DFT results

MS1 gives AlYO3 (C2/m) (remark: doubtful: it includes the strain energy of another functional's geometry) a ΔH_f of -3.38 eV per atom. Measurements on AlYO3 (perovskite, Pnma) find a formation enthalpy of -1813.4 kJ/mol (298 K).
r2SCAN meta-GGA predicts that CoPd2(001) (I4/mmm) (16.6 Å slab) has a DOS within ~0.2 eV of E_F of 0.693 states/eV per atom, a spin polarization around the Fermi energy of -54.70 % and a maximum local spin moment of 2.255 μ_B.
GGA-PBEsol gives MnPt2Ni5 (Pmmm) a DOS within ~0.4 eV of E_F of 1.439 states/eV per atom, a spin polarization around the Fermi energy of -18.47 % and a maximum local spin moment of 3.183 μ_B.
HSE06 hybrid DFT gives Ti3Mo2Pt(010) (Cmmm) (13.2 Å slab) a theoretical energy gap of 0.00 eV.
r²SCAN+D3(BJ)-ATM gives a germanium substitutional on sulfur (GeS) (site 3 of 3) in hafnium trisulfide (P2_1/m) (on 1 of 24 sublattice sites) (remark: doubtful: it includes the strain energy of another functional's geometry) an energy of substitution of 4.67 eV.
HSE06 hybrid DFT gives Sr2Pt2InSn3(010) (Cm) (6.6 Å slab) a DOS within ~0.2 eV of E_F of 0.407 states/eV per atom.
GGA-PBEsol gives FePd2Ni (P2/m) a DOS within ~0.4 eV of E_F of 1.022 states/eV per atom, a spin polarization around the Fermi energy of -60.92 % and a maximum local spin moment of 3.007 μ_B.
GGA-PBEsol predicts that Ag7Al (Pmmm) has a DOS within ~0.4 eV of E_F of 0.270 states/eV per atom.